First-principles data

formula & system & theory & remark & result \\
\hline
β-phase Si$_3$N$_4$(0001) covered by 6.0 OH and 6.0 NH per nm² & inhibitor layer of bis(dimethylamino)dimethylsilane (bound by SiMe2(NMe2)2 + H* → SiC4H12N* + C2H7N), supercell area of 1.50 nm² & rev-vdW-DF2//r2SCAN+rVV10 & r2SCAN+rVV10 missed its lab check on layers' densities and losses; the slab has a lower form & saturation coverage (until sites run out or further molecules gain over 0.6 eV less than the first) 2.0 molecules per nm² \\
amorphous WO$_3$ slab with a surface OH density of 4.1 per nm², modeling the native oxide on tungsten & inhibitor layer of butylphosphonic acid (bound by BuPO3H2 + OH* → PC4H10O3* + H2O), supercell area of 1.46 nm² & r2SCAN+rVV10 & this method missed its lab check on layers' densities and losses; one more molecule would fit; one patch of a glass that a learned potential made & saturation coverage (until sites run out or further molecules gain over 0.6 eV less than the first) 1.4 molecules per nm² \\
amorphous SiO$_2$ surface bearing 4.1 OH groups per nm² & inhibitor layer of 3-hexyne (bound by hexyne + H* → C6H11*), supercell area of 1.45 nm² & rev-vdW-DF2//r2SCAN+rVV10 & r2SCAN+rVV10 missed its lab check on layers' densities and losses; one patch of a glass that a learned potential made; the slab has a lower form; this layer may not form & saturation coverage (until sites run out or further molecules gain over 0.7 eV less than the first) 3.4 molecules per nm² \\
hydroxylated m-ZrO$_2$(-111) surface (4.5 bridging OH/nm²) & inhibitor layer of aniline (bound by aniline + OH* → C6H6N* + H2O), supercell area of 1.33 nm² & ωB97M-V//r2SCAN+rVV10 & r2SCAN+rVV10 missed its lab check on layers' densities and losses & saturation coverage (until sites run out or further molecules gain over 0.5 eV less than the first) 3.0 molecules per nm² \\
bare Co(0001) surface & inhibitor layer of acetylacetone (enol) (bound by Hacac → C5H7O2* + ½ H2), supercell area of 1.47 nm² & RPBE//r2SCAN+rVV10 & r2SCAN+rVV10 missed its lab check on layers' densities and losses & saturation coverage (until sites run out or further molecules gain over 0.9 eV less than the first) 2.0 molecules per nm² \\
amorphous Al2O3 with 7.2 OH per nm² & inhibitor layer of HCOOH (bound by HCOOH + OH* → CHO2* + H2O), 1.11 nm² cell & HSE06-D3(BJ)//r2SCAN+rVV10 & r2SCAN+rVV10 missed its lab check on layers' densities and losses; one patch of a glass that a learned potential made; sensitive to the site; the slab has a lower form & saturation coverage (until sites run out or further molecules gain over 0.8 eV less than the first) 4.5 molecules per nm² \\
bare Mo(110) surface & inhibitor layer of thiophene (bound by thiophene → C4H4S*), supercell area of 1.54 nm² & r2SCAN+rVV10 & this method missed its lab check on layers' densities and losses; a denser layer of further products may form & saturation coverage (until sites run out or further molecules gain over 2.0 eV less than the first) 2.6 molecules per nm² \\
bare TiN(100) & inhibitor layer of butyltrihydroxysilane (bound by Si(nBu)(OH)3 → SiC4H11O3* + ½ H2), 1.78 nm² cell & r2SCAN+rVV10 & this method missed its lab check on layers' densities and losses; its electronic state is in doubt & saturation coverage (until sites run out or further molecules gain over 1.6 eV less than the first) 5.6 molecules per nm² \\
clean (001) surface of C54-TiSi$_2$ & inhibitor layer of pyridine (bound by pyridine → C5H4N* + H*), supercell area of 1.57 nm² & RPBE//r2SCAN+rVV10 & r2SCAN+rVV10 missed its lab check on layers' densities and losses; the slab has a lower form & saturation coverage (until sites run out or further molecules gain over 1.0 eV less than the first) 3.8 molecules per nm² \\
bare W(110) surface & inhibitor layer of N,N-dimethylaniline (bound by PhNMe2 → C8H10N* + ½ H2), supercell area of 1.48 nm² & optB88-vdW//r2SCAN+rVV10 & r2SCAN+rVV10 missed its lab check on layers' densities and losses & saturation coverage (until sites run out or further molecules gain over 2.0 eV less than the first) 2.0 molecules per nm² \\
a-MoO$_3$ surface (4.1 OH nm⁻²) representing the native oxide of molybdenum & inhibitor layer of butanal (bound by butanal → C4H8O*), supercell area of 1.46 nm² & rev-vdW-DF2//r2SCAN+rVV10 & r2SCAN+rVV10 missed its lab check on layers' densities and losses; one patch of a glass that a learned potential made; some protons have moved; this layer may not form & saturation coverage (until sites run out or further molecules gain over 0.5 eV less than the first) 4.8 molecules per nm² \\
amorphous HfO$_2$ surface bearing 6.7 OH groups per nm² & inhibitor layer of butyltrihydroxysilane (bound by Si(nBu)(OH)3 + OH* → SiC4H11O3* + H2O), supercell area of 1.19 nm² & optB88-vdW//r2SCAN+rVV10 & r2SCAN+rVV10 missed its lab check on layers' densities and losses; one patch of a glass that a learned potential made; sensitive to the site; some protons have moved & saturation coverage (until sites run out or further molecules gain over 1.3 eV less than the first) 4.2 molecules per nm² \\
amorphous Ta$_2$O$_5$ surface bearing 4.7 OH groups per nm² & inhibitor layer of 3-hexyne (bound by hexyne + H* → C6H11*), supercell area of 1.27 nm² & ωB97M-V//r2SCAN+rVV10 & r2SCAN+rVV10 missed its lab check on layers' densities and losses; one patch of a glass that a learned potential made; the slab has a lower form; this layer may not form & saturation coverage (until sites run out or further molecules gain over 0.6 eV less than the first) 3.9 molecules per nm² \\
bare Ru(0001) surface & inhibitor layer of butylamine (bound by BuNH2 → C4H10N* + ½ H2), supercell area of 1.57 nm² & r2SCAN+rVV10 & this method missed its lab check on layers' densities and losses & saturation coverage (until sites run out or further molecules gain over 1.1 eV less than the first) 2.5 molecules per nm² \\
bare Cu(111) surface & inhibitor layer of butylphosphonic acid (bound by BuPO3H2 → PC4H10O3* + ½ H2), supercell area of 1.48 nm² & r2SCAN+rVV10 & this method missed its lab check on layers' densities and losses & saturation coverage (until sites run out or further molecules gain over 1.0 eV less than the first) 5.4 molecules per nm² \\
Cu$_2$O(100) with a bridging OH density of 5.6 nm⁻², as a model of the native oxide on Cu & inhibitor layer of (dimethylamino)trimethylsilane (bound by SiMe3(NMe2) + H* → SiC3H9* + C2H7N), supercell area of 1.43 nm² & HSE06-D3(BJ)//r2SCAN+rVV10 & r2SCAN+rVV10 missed its lab check on layers' densities and losses & saturation coverage (until sites run out or further molecules gain over 0.5 eV less than the first) 2.8 molecules per nm² \\